Calculated properties

Within r2SCAN+rVV10, Mg₅TeSe₄ (I4̄m2, #119) is found to have a mass per unit volume of 3.43 g/cm³, an energy above the lowest-energy combination of other phases of 30 meV per atom and a crystal binding energy relative to isolated atoms of 3.59 eV per atom.
V5As3 (P63/mcm) was studied in r2SCAN, where its mass per unit volume equals 6.98 g/cm³, its energy above the lowest-energy combination of other phases equals 107 meV per atom, its crystal binding energy relative to isolated atoms equals 4.49 eV per atom and its N(EF) equals 0.62 per eV per atom.
Within r2SCAN, BaMg3TiN4 (P-1) is found to have a mass per unit volume of 4.14 g/cm³, an energy above the lowest-energy combination of other phases of 12 meV per atom and a crystal binding energy relative to isolated atoms of 4.63 eV per atom.
LaNi₂GaGe (P4/nmm, #129) (treated as non-magnetic) was studied in r2SCAN, where its mass per unit volume equals 7.71 g/cm³, its crystal binding energy relative to isolated atoms equals 4.65 eV per atom and its N(EF) equals 0.796 per eV per atom.
AgAlGeTe4 (I-4) was studied in r2SCAN+rVV10, where its mass per unit volume equals 5.51 g/cm³, its energy above the lowest-energy combination of other phases equals -6 meV per atom and its crystal binding energy relative to isolated atoms equals 3.25 eV per atom.
Within r2SCAN, Sr₃Rh₂O₇ (I4/mmm, #139) is found to have a mass per unit volume of 6.16 g/cm³, an energy above the lowest-energy combination of other phases of 36 meV per atom, a crystal binding energy relative to isolated atoms of 5.04 eV per atom and a N(EF) of 0.39 per eV per atom.
Within r2SCAN+rVV10, Ga₂GeO₅ (P1̄, #2) is found to have a mass per unit volume of 5.80 g/cm³, an energy above the lowest-energy combination of other phases of 18 meV per atom and a crystal binding energy relative to isolated atoms of 5.08 eV per atom. When Ga2GeO5 (Pnnm) is measured, the density is 4.98 g/cm³.
Within PBEsol, MgCoGa (Imma, #74) is found to have a mass per unit volume of 5.94 g/cm³, an energy above the lowest-energy combination of other phases of -1 meV per atom and a N(EF) of 0.72 per eV per atom.
Within r2SCAN, AgAlSnTe₄ (I4̄, #82) is found to have a mass per unit volume of 5.33 g/cm³, an energy above the lowest-energy combination of other phases of -3 meV per atom and a crystal binding energy relative to isolated atoms of 3.01 eV per atom.
Within r2SCAN+U, Ba₄Mo₃O₁₀ (I4/mmm, #139) is found to have a mass per unit volume of 6.67 g/cm³ and an energy above the lowest-energy combination of other phases of 11 meV per atom.
CoV₃O₈ (Iba2, #45) was studied in r2SCAN+U, where its mass per unit volume equals 3.81 g/cm³ and its energy above the lowest-energy combination of other phases equals -6 meV per atom.
B2 ScPt was studied in revTPSS, where its mass per unit volume equals 11.42 g/cm³ and its N(EF) equals 0.61 per eV per atom.
Ga₃VO₇ (R3m, #160) was studied in r2SCAN, where its mass per unit volume equals 4.73 g/cm³, its energy above the lowest-energy combination of other phases equals 22 meV per atom and its crystal binding energy relative to isolated atoms equals 5.21 eV per atom.
La4Os6O19 (I23) was studied in r2SCAN, where its mass per unit volume equals 8.97 g/cm³, its energy above the lowest-energy combination of other phases equals -27 meV per atom, its crystal binding energy relative to isolated atoms equals 6.15 eV per atom and its N(EF) equals 0.03 per eV per atom.
Hf3Te2 (I4/mmm) was studied in r2SCAN+D4, where its mass per unit volume equals 10.43 g/cm³, its energy above the lowest-energy combination of other phases equals -35 meV per atom and its N(EF) equals 0.37 per eV per atom.
CdGa₂SiAs₄ (I4̄2m, #121) was studied in r2SCAN, where its mass per unit volume equals 5.15 g/cm³, its energy above the lowest-energy combination of other phases equals 11 meV per atom and its crystal binding energy relative to isolated atoms equals 3.18 eV per atom.